DFT results

amorphous In-Zn-O with In:Zn = 1:5, Zn atom (bonded to 4 O at 1.88 to 2.11 Å), no defects, quench #6 by LAK on r2SCAN geometries (remark: such values missed their lab check; a learned potential made the glass) → ⁶⁷Zn quadrupolar coupling constant C_Q -23.5 MHz
a-Ga2O3, Ga atom (bonded to 5 O at 1.85 to 2.04 Å), no defects, quench #6 by LAK on r2SCAN geometries (remark: such values missed their lab check; a learned potential made the glass; the sign means little, as η is near 1) → ⁷¹Ga quadrupole coupling constant (C_Q) -31.5 MHz
aluminum nitride, Si–Li defect pair (Si_Al–Li_Al), C1 geometry, q = 0 by PBEsol at r2SCAN's lattice → defect bond length d_Si-N (shortest) 1.717 Å, interatomic distance d_Li–N from the defect Li, averaged over 3 adjacent N atoms 1.985 Å
rutile germania, Ge-site vacancy (V_Ge), net magnetization 1 μB (q = -3), 0 μB (q = -4) by HISS (remark: such values missed their lab check) → Eem for electron capture at q = -3 (vertical, if radiative) 0.64 eV, vertical optical ionization energy, electron to the conduction band, initial charge state -4 3.91 eV, vertical emission energy for radiative capture of a hole by the defect in charge state -4 1.13 eV, vertical photoionization energy for hole emission from charge state -3 4.40 eV
TiN/o-HfO2/TiN stack in short circuit ((001)-oriented Pca2_1 film, Ti-terminated (111) electrodes), 8 cation planes thick, rock-salt TiN strained to fit the film, abrupt single-domain model, polarization counted from cubic fluorite, with 1/2 O added for each outermost cation at its top interface, polarized away from the top interface by PBEsol on r2SCAN+rVV10 geometries (remark: not checked against measurements) → Φn(top interface) − Φn(stoichiometric top interface) -0.14 eV
α-cristobalite SiO2(101) with single silanols (one OH per surface Si) at 4.9 per nm², reaction O-Mn(EtCp)* + H2O → O-Mn(OH)* + EtCpH (co-reactant's ligand exchange; following O-H* + Mn(EtCp)2 → O-Mn(EtCp)* + EtCpH; the grafted Mn is bonded to one O and one OH of the surface), periodic surface cell, 1.63 nm² by transition-state theory on r2SCAN+rVV10 (remark: this method missed its lab check on barriers; the products lie above the transition state) → log10 r (r in s⁻¹ per free site), from the gas phase at 1 Torr and 100 °C 4.4, log10 r (r in s⁻¹ per free site), from the gas phase at 1 Torr and 200 °C 3.8, log10 r (r in s⁻¹ per free site), from the gas phase at 1 Torr and 300 °C 3.5, log10 r (r in s⁻¹ per free site), from the gas phase at 1 Torr and 400 °C 3.2, log10 of the rate coefficient in s⁻¹ for crossing the barrier out of the adsorbed state at 100 °C 5.1, log10 of the rate coefficient in s⁻¹ for crossing the barrier out of the adsorbed state at 200 °C 6.6
reaction Rh(EtCp)(chd)* + O* → Rh(chd)* + cyclo[C(CH2CH3)(O)CHCHCHCH]* on Rh(111) precovered with 7.6 O per nm², 1.57 nm² cell, chd: 1,3-cyclohexadiene by rev-vdW-DF2 (remark: this method missed its lab check on clean surfaces' barriers; the layer rearranges into a lower form than its reference; includes a transfer of charge that depends on the cell, and is probably overstated; the layer has a lower arrangement that the search missed; the layer rearranges into a higher form than its reference, and a lower one may exist; the search may have missed a lower arrangement of the layer; the path may rise further; only an estimate, as no saddle converged) → energy barrier measured from the isolated adsorbed reactants 1.79 eV
Ru in P63/mmc, Cu-S pair (Cu on Ru's site and S on Ru's site), 96-site supercell, 2.86 Å apart, on lattice sites 2.71 Å apart, sharing 3 host neighbours by RPBE on rescaled r2SCAN geometries (remark: the same calculation in r2SCAN missed its lab check on indium's pairs in Cu and Ag) → binding energy of the complex (positive if association is favoured) 0.299 eV
alpha-Al2O3 in R-3c, Ag on Al's site, charge -1, spin 1/2, about C1 symmetry, nucleus: O with 3 Al at 1.83 to 1.97 Å and 1 Ag at 2.17 Å, 2.17 Å from the atom with the most spin by DD-PBE0 on HSE06 geometries → isotropic hyperfine parameter a for ¹⁷O -61.0 MHz, A_dip(¹⁷O) (A∥ = A_iso + 2A_dip) -23.0 MHz, ¹⁷O quadrupolar coupling constant CQ 2.29 MHz, Voronoi spin population of the atom 0.129 electrons
HZO in #7, N–F defect pair (N_O–F_O), polar orthorhombic phase, Hf and Zr in alternate (001) planes, charge -1, spin 1/2, on the O site with 1 Hf and 2 Zr at a mean 2.11 Å and the O site with 2 Hf and 2 Zr at a mean 2.19 Å, about C1 symmetry, nucleus: F with 2 Zr at 2.17 to 2.33 Å and 1 Hf at 2.25 Å, part of the defect, 2.17 Å from the atom with the most spin by HSE06 → Voronoi spin population of the atom 0.018 electrons, local p-channel spin population (PAW-sphere projection) 0.001 electrons
RuSi in Pm-3m, W on Si's site by RPBE on r2SCAN geometries (remark: not checked against measurements; may not be converged with the cell's size) → solution energy of W relative to bulk W and bulk Si 2.73 eV
wurtzite GaN in P63mc, O on N's site next to a vacancy of Ga, net spin 1 μB at charge -1 and 0 μB at charge -2 by r2SCAN (remark: such barriers missed their lab check, and real ones can be far lower) → classical barrier for electron capture at charge state -1 (configuration-coordinate diagram) 0.10 eV, non-radiative electron-capture barrier by Marcus theory, starting from charge state -1 0.20 eV